Computed values

Within r2SCAN+rVV10, Cd on the Sb site (Cd_Sb) in stibnite (antimony(III) sulfide) (4c site, 6-fold coordinated by sulfur, average site–S distance 2.84 Å) is found to have a Bader charge of the Cd atom (defect charge +1) of 0.98 e and a Bader charge of the Cd atom (defect charge -1) of 0.96 e.